PET-OMAD-S (machine-learned potential) predicts that WMo7N8 (space group P3m1) (-1.5% biaxial strain in the (0001) plane) has an average volume per atom of 9.6 Å^3/atom. Stillinger-Weber (force field) predicts that Cd2Zn3S5 (space group R3m, #160) (ε_biax = -2% in the (11-20) plane) has an average volume per atom of 21.2 Å^3/atom.